DFT results

According to HISS, a sheet of WSnS4 [Pmmn] (1 layer) has a work function Φ of 6.35 eV.
According to MACE-MPA-0 (machine-learned potential), the (101) surface of LaYAu4 [P4/mmm] (10.4 Å film) has a surface energy σ of 0.90 J/m2.
According to PBEsol, Zr<sub>Ta</sub> in Ta-Rh compound TaRh [P2<sub>1</sub>/m] (1 in 16) has a near-Fermi-level density of states (DOS, window half-width ≈ 0.4 eV) of 0.738 states/eV per atom.
According to PBEsol, a neutral O interstitial in Sc3PTe [P-1] (30-atom cell) has a near-Fermi-level density of states (DOS, window half-width ≈ 0.4 eV) of 0.760 states/eV per atom.
At the N12-SX level, the Ta-Pt compound Ta<sub>3</sub>Pt [Pm-3n] shows a mean atomic volume of 17.5 Å3/atom.
At the HISS level, neutral Cu<sub>i</sub> in In<sub>6</sub>ReO<sub>12</sub> (indium rhenium oxide) [R-3] (38-atom cell) shows a computed E<sub>LUMO</sub> − E<sub>HOMO</sub> of 1.322 eV, a cell spin magnetic moment of 3 μB and a highest spin moment of any atom of 1.844 μB.
At the HSE06 level, the (101) surface of Pd5AgZn4 [P4/mmm] (11.4 Å film) (remark: doubtful) shows a work function Φ of 4.03 eV.
At the PET-OMAD-S (machine-learned potential) level, W5Ag2 [C2/m] shows a bulk modulus K of 229 GPa.
At the HSE06 level, Se<sub>S</sub> (site 4 of 8) in Ta<sub>2</sub>NbWS<sub>8</sub> (tantalum niobium tungsten sulfide) [P3m1] (1 in 32) (remark: doubtful: it includes the strain energy of another functional's geometry) shows a ΔE<sub>sub</sub> of 0.19 eV.
According to PBEsol, neutral V<sub>Ga</sub> (9-fold site) in Sr-Ir-Ga compound Sr<sub>2</sub>IrGa<sub>2</sub> [C2/m] (30-atom cell) has a near-Fermi-level density of states (DOS, window half-width ≈ 0.4 eV) of 0.664 states/eV per atom.
According to HSE06, B<sub>Si</sub> (site 1 of 2) in y-Y<sub>2</sub>Si<sub>2</sub>O<sub>7</sub> (1 in 8) has a computed widest band gap in the vicinity of the Fermi level of 4.411 eV, a computed E<sub>LUMO</sub> − E<sub>HOMO</sub> of 2.522 eV, a cell spin magnetic moment of 1 μB and a highest spin moment of any atom of 0.388 μB.
At the LDA level, neutral V<sub>As</sub> (next to 6 Ca and 3 Cu) in CaCuAs (calcium copper arsenide) [P31m] (27-atom cell, from the pure elements) (remark: doubtful: it includes the strain energy of another functional's geometry) shows a formation energy E<sub>f</sub> of 3.58 eV.